First-principles data

## (101) surface of α-cristobalite SiO2 with a single-silanol density of 4.9 nm⁻², surface O atom (bonded to H and Si, and to Y of the adsorbate; donating an H bond to O; 0.1 Å below the adsorbate-free surface's top heavy atom) beside the adsorbed product of the step O-Y(C5H5)2* + O3 → O-Y(C5H5)(C5H5O3)* (earlier: YCp3 binds at O-H and loses Cp as CpH), coverage 0.61 per nm²
r2SCAN ΔSCF on r2SCAN+rVV10 geometries results
remark: its lab check passed, but had no case like this; the product may have lower forms
O 1s binding energy (referenced to the vacuum level of the adsorbate-free surface, calibrated to one measured line): 539.18 eV
O 1s binding energy shift relative to the substrate peak: 1.21 eV
initial-state O 1s chemical shift referenced to the substrate signal: 1.11 eV
relaxation contribution to the O 1s chemical shift with respect to the substrate peak: 0.10 eV

## hydroxylated m-HfO2(-111) surface with terminal OH, bridging OH and H2O coverages of 2.3, 2.3 and 2.3 nm⁻², O atom (bonded to Mo) of intact adsorbed MoO2Cl2, coverage 0.76 per nm²
HSE06 ΔSCF on r2SCAN+rVV10 geometries results
remark: its lab check passed, but had no case like this; a bond of the surface opens
O 1s binding energy (referenced to the vacuum level of the adsorbate-free surface, calibrated to one measured line): 536.09 eV
O 1s binding energy shift relative to the substrate peak: 1.37 eV